Simulation summary

PET-OMat-S (machine-learned potential) predicts that Ti₂NiAl (space group I4/mmm) has a G_VRH of 54.27 GPa, a Hill-averaged Young's modulus of 142.6 GPa, an elastic modulus C11 of 194.7 GPa, an elastic modulus C12 of 80.08 GPa, an elastic modulus C13 of 110.7 GPa and an elastic modulus C33 of 154.4 GPa.
hybrid DFT (HSE06) gives Ga incorporated on the Zn sublattice (GaZn) (site 3 of 4) in ordered Cd₀.₅Zn₀.₅Te (space group P1) (1 out of 8) a calculated largest Eg near the Fermi energy of 1.208 eV and a calculated highest occupied to lowest unoccupied eigenvalue gap of 0.000 eV.
DFT (r2SCAN) predicts that FePt2Ni (space group C2/m) has a mean atomic volume of 13.5 Å^3/atom.
BEEF-vdW predicts that ScZrZn₂(010) (space group Cmcm) (14.0 Å thick film) has an E_vac − EF of 4.09 eV.